First-principles data

With RPBE, we obtain for a (101) slab of L10 iron palladium (remark: on (101), nearest to Fe) a RPBE activation energy for H2 dissociation from the gas phase of 0.16 eV and a RPBE transition-state energy for H2 dissociation of 0.16 eV.